Within optB86b-vdW, V6MoAl intermetallic (#200) is found to have a mean density of states in a window of roughly ±0.4 eV centred on E_F of 1.089 states/eV per atom.
Within r2SCAN meta-GGA, Sc_Pt in isoferroplatinum (FePt3) (16.7% Sc substitution) (remark: not the ground state) is found to have a unit cell dimension a of 3.917 Å, an avg. dopant–NN distance (12 neighbors) of 2.770 Å and a volumetric strain based on volume per atom of 2.057 %.
Bi substituting for Te in Mg2CdHgTe4 (I-4) (1 in 16) was studied in PET-OMat-S (machine-learned potential), where its substitution energy E_sub equals 1.8 eV.
Within vdW-DF-C09, neutral Se_S (site 4 of 6) in Ti2Sn3S6Se4 (#156) (45-atom host supercell, chemical potentials taken from the elemental phases) (remark: doubtful: it includes the strain energy of another functional's geometry) is found to have a formation enthalpy of 0.4 eV.
Within DFT-LDA, Co_Rh in RhSn intermetallic (#164) (sublattice concentration 1/18) (remark: doubtful: it includes the strain energy of another functional's geometry) is found to have a substitution energy E_sub of 0.8 eV.
Within DFT-LDA, calcium metagermanate perovskite(100) (#62) (t_film = 10.6 Å) is found to have an EA of 4.8 eV.
The (110) face of MgZn2Te3 (magnesium zinc telluride) (#20) (t_film = 17.7 Å) was studied in HSE06 hybrid DFT, where its surface energy equals 0.4 J m-2.
InAlBP3 (#156) was studied in GGA-PBEsol, where its bulk modulus K equals 87 GPa.
A neutral O vacancy (next to 2 Pd and 1 Sb) in Pd3SbO8 (R-3m) (24-atom cell, from the pure elements) was studied in HSE06 hybrid DFT (remark: doubtful: it includes the strain energy of another functional's geometry), where its formation enthalpy equals 0.9 eV.
Neutral V_Sr (next to 6 Ba and 6 Sr) in Ba2Sr7 intermetallic (#162) (Sr-rich environment, 27 atoms per supercell) was studied in PET-OMat-S (machine-learned potential), where its formation enthalpy equals 0.9 eV.
Within vdW-DF2, W3S7O2 (#65) is found to have a mean density of states in a window of roughly ±0.4 eV centred on E_F of 0.570 states/eV per atom.
Within DFT-LDA, the (11-20) face of MgVN2 (magnesium vanadium nitride) (#166) (t_film = 7.2 Å) is found to have a mean density of states in a window of roughly ±0.2 eV centred on E_F of 0.404 states/eV per atom, a spin polarisation near the Fermi level of 26.76 % and a highest spin magnetic moment among all atomic sites of 0.322 μB.
A neutral Si vacancy in Zr6CoSi2 (P31m) (27-atom cell, from the pure elements) was studied in OFR2 (remark: doubtful: it includes the strain energy of another functional's geometry), where its formation enthalpy equals 3.6 eV.
Within rVV10, PdNi2Sn (P4/mmm) is found to have a mean density of states in a window of roughly ±0.4 eV centred on E_F of 0.762 states/eV per atom.
Si substituting for Ge in CaNiAgGe (P4/nmm) (1 in 8) was studied in r2SCAN meta-GGA, where its substitution energy E_sub equals -0.1 eV.
Within r2SCAN meta-GGA, N_B in ditungsten boride (#140) (sublattice concentration 1/8) is found to have a unit cell dimension a of 5.513 Å, a lattice parameter c of 4.818 Å, an avg. dopant–NN distance (10 neighbors) of 2.399 Å and a volumetric strain based on volume per atom of -0.506 %.